DFT results

* MoSi₂ (I4/mmm, tetragonal), cleavage through a sheet of Al on Mo sites in the (001) plane, C11b-type structure, Al coverage 2.44 nm⁻² (1 per 4 in-plane primitive cells), neutral supercell, cut across a 1.33 Å interplanar gap, both faces Si-terminated: r2SCAN (remark: not checked against measurements) change in unrelaxed cleavage energy per Al atom with respect to the pristine crystal -1.81 eV, peak tensile stress in unrelaxed cleavage 31.9 GPa, relative change in cohesive strength (peak traction) vs. the pure crystal -9.8 %
* amorphous In-Ga-Zn oxide (In:Ga:Zn = 5:1:6), O atom (bonded to 2 In and 1 Zn; to 3 In and 1 Zn without the defect; 2.80 Å from the defect) at an O vacancy with one H 2.4 Å away (charge -1; as H on metal; the missing O was bonded to 1 In and 2 Zn; the metals nearest to the vacant site are Zn at 1.5 Å, Zn at 1.6 Å, In at 2.4 Å, Zn at 2.8 Å and Zn at 2.9 Å): LAK on r²SCAN geometries (remark: such values missed their lab check; a learned potential made the glass; it may ionize in a larger cell; metals trap two of the electrons, and in HSE06 such forms are almost never as stable as charge +1; the sign means little, as η is near 1) ¹⁷O quadrupole coupling constant (C_Q) 2.11 MHz
* amorphous In-Ga-Zn-O (In:Ga:Zn = 1:3:6), Ga atom (bonded to 4 O; 2.81 Å from the defect) at an O vacancy with one H 2.5 Å away (charge -1; as H on metal; the missing O was bonded to 1 Ga and 2 Zn; the metals nearest to the vacant site are Zn at 1.3 Å, Ga at 1.7 Å, Ga at 2.8 Å, Zn at 2.9 Å and Zn at 3.4 Å): r2SCAN (remark: not checked against measurements; a learned potential made the glass; metals trap two of the electrons, and in HSE06 such forms are almost never as stable as charge +1; without the cell's charged background, about 0.2 eV higher per unit of positive charge; with the core hole its sign may differ) initial-state contribution to the Ga 1s binding energy shift from the average over Ga atoms in the defect-free film -0.21 eV, Ga 1s binding energy shift in the initial-state approximation, relative to the same atom without the defect 0.13 eV
* RhF₆ on Al/Rh-terminated RhAl(110) in the presence of preadsorbed CH₃CH(CH₂)CH₃ (3.0 × 10¹⁴ cm⁻²), 1.01 nm² surface supercell: RPBE//rev-vdW-DF2 (remark: the same calculation in rev-vdW-DF2 missed its lab check on clean surfaces; it may split as it lands) adsorption energy ΔE_ads (exothermic negative) -5.25 eV
* gas-phase ion-pair formation e⁻ + As(NH2)(NHtBu)2 → As(NH2)(NHtBu)⁻ + NHtBu⁺ (rearranged) + e⁻: PBE0-D3(BJ)//ωB97X-D3(BJ) (remark: not checked against measurements) thermochemical threshold at 0 K 6.93 eV
* monoclinic ZrO₂, Nb_Zr–Sr_Zr complex, charge -2, spin 1/2, about C1 symmetry, nucleus: O with 3 Zr at 2.07 to 2.34 Å and 1 Nb at 2.29 Å, 2.29 Å from the atom with the most spin: PBEsol on HSE06 geometries (remark: the sign means little, as η is near 1) e²qQ/h for ¹⁷O -1.22 MHz
* HfSiO₄ (I4₁/amd, tetragonal), point defect Cu_Hf, charge 0, spin 3/2, about Cs symmetry, nucleus: Cu with 6 O at 1.98 to 2.18 Å, part of the defect and with the most spin: HSE06 (remark: a lower, rearranged state exists; the ground state is unsure) Voronoi atomic spin population ρ 1.083 electrons, site-projected net spin of s character (PAW sphere) -0.006 electrons, p contribution to the site's PAW-sphere spin magnetisation -0.007 electrons, d-orbital spin population in the atom's PAW sphere 1.099 electrons
* tetragonal (P42/nmc) ZrO2 with La on 3.12% of the cation sites and H on 1.56% of the anion sites, stress-free, one quasi-random Zr31LaO63H cell: r2SCAN (remark: not checked against measurements) average high-frequency dielectric constant ε_∞ 5.07
* β-Ga₂O₃, Be_Ga–Sn_Ga complex, charge +1, spin 1/2, on the Ga site with 4 O at a mean 1.84 Å and the Ga site with 6 O at a mean 2.00 Å, about Cs symmetry, nucleus: Ga with 6 O at 1.94 to 2.09 Å, 4.18 Å from the atom with the most spin, mean of 2 alike: PBEsol on HSE06 geometries ⁶⁹Ga quadrupolar coupling constant C_Q 9.29 MHz, Voronoi atomic spin population ρ 0.000 electrons
* amorphous In-Ga-Zn-O (In:Ga:Zn = 4:1:1), O atom (bonded to 3 In and 1 Ga; 2.65 Å from the defect) at interstitial H (charge -1; as H on metal; nearest metals Ga at 1.6 Å, In at 2.0 Å, In at 3.1 Å, In at 3.3 Å and In at 3.4 Å): r2SCAN (remark: such values missed their lab check; a learned potential made the glass; usually not the lowest form at this charge; includes a lasting rearrangement of the glass) ¹⁷O quadrupole coupling constant (C_Q) -2.45 MHz, η_Q 0.25
* F at a subsurface interstitial site of the Ni/Si-terminated NiSi(010) surface, b < a < c, F adlayer at 5.2 nm⁻² (3/cell), most weakly held adatom, most stable subsurface site (≤ 2.15 Å), coadsorbed atoms left on the surface: rev-vdW-DF2 (remark: a host atom moved far off its site; metastable, as a structure with a displaced host atom lies lower) vibrational wavenumber of F in the frozen host (lowest of its three modes) 155 cm⁻¹, intermediate frequency among the three frozen-host vibrational modes of the fluorine atom 177 cm⁻¹, F vib. freq. (fixed host, max. of 3 modes) 528 cm⁻¹
* amorphous HfO2 on amorphous InGaZnO4, Ga atom (bonded to 4 O at 1.80 to 1.90 Å; 2.4 Å from the defect's centre; 6.8 Å into the amorphous InGaZnO4 from the interface) at an O vacancy with added 2 H (charge +4; 5.5 Å into the amorphous InGaZnO4 from the interface) in a stack: r²SCAN ΔSCF on HSE06 geometries (remark: atoms' shifts narrowly missed their lab check; one small model of the interface; includes a wider rearrangement of the stack; atoms move off their sites; the passivant doesn't stay bonded at the defect) Ga 2p core-level shift (CLS) referenced to the same atom in the defect-free cell 0.91 eV
* a-InGaZnO₄ model prepared by cooling at 270 K/ps, Ga atom (bonded to 4 O; 3.41 Å from the defect) at an O vacancy with one H 2.7 Å away (charge -1; as H on metal; the missing O was bonded to 1 In, 1 Ga and 1 Zn; the metals nearest to the vacant site are In at 1.3 Å, Ga at 1.6 Å, Zn at 2.7 Å, In at 3.1 Å and Ga at 3.4 Å): r2SCAN (remark: not checked against measurements; a learned potential made the glass; metals trap two of the electrons, and in HSE06 such forms are almost never as stable as charge +1; without the cell's charged background, about 0.2 eV higher per unit of positive charge; with the core hole its sign may differ) initial-state contribution to the Ga 1s binding energy shift from the average over Ga atoms in the defect-free film -0.08 eV, Ga 1s binding energy shift in the initial-state approximation, relative to the same atom without the defect 0.05 eV
* the reaction IrO(cod)* → IrO* + cod* on Ir(100), cod: 1,5-cyclooctadiene: rev-vdW-DF2 (remark: further bonds break past the saddle) d_TS(Ir-C), breaking bond 3.08 Å, TS imaginary mode frequency with a frozen slab (absolute value) 66 cm⁻¹, q_ads(TS), net Bader charge -0.42 e, E_ZPE(TS) − E_ZPE(IS) -0.12 eV
* OsAl (Pm-3m, cubic), free-standing 1.91 nm thick (110) film, conduction along [1-10] at 300 K, 9 atomic planes thick: PBEsol on rescaled r²SCAN geometries (remark: not checked against measurements) Sharvin conductance per unit width 23.3 G₀/nm, area-normalized ballistic conductance 0.948 ×10¹⁵ S/m², bulk-normalized ballistic conductance per area 0.692, conductivity relative to bulk at the same constant relaxation time 0.510
* bcc-V(110)/hcp-Ru(0001) interface, stacking listed from the bottom, up to 2.5% strain, close-packed rows aligned: PBEsol + Landauer transport (remark: the same calculation in r2SCAN missed its lab check; an idealized interface; its magnetic state is unsure) resistance-area product 0.561 fΩ m², mean electron reflectance for upward incidence from the lower V 56.9 %, 1 − T̄ for electrons incident from the upper Ru (T̄ = mean transmission probability) 45.5 %, area-normalized Landauer conductance 0.9132 ×10¹⁵ S/m²